Computed values

Formula, Case, Method, Remark, Energy change on moving the solute from a substitutional site in bulk Cu to the most stable segregation site [eV]
Hf located at the Σ5 (001) twist grain boundary of fcc Cu, one solute atom per 0.64 nm², r2SCAN, this method missed its lab check; may depend strongly on the coverage, -0.75